formula; case; theory; distance from the Mo atom to its nearest neighbour, O (charge +2) [Å]; displacement of the Mo atom from the lattice site (charge +2) [Å]; distance from the Mo atom to its nearest neighbour, O (charge +1) [Å]; displacement of the Mo atom from the lattice site (charge +1) [Å]; distance from the Mo atom to its nearest neighbour, O (charge 0) [Å]; displacement of the Mo atom from the lattice site (charge 0) [Å]
cubic perovskite SrTiO3; Mo on the Ti site (Mo(Ti)); HSE06; 1.90; 0.00; 1.87; 0.00; 1.97; 0.00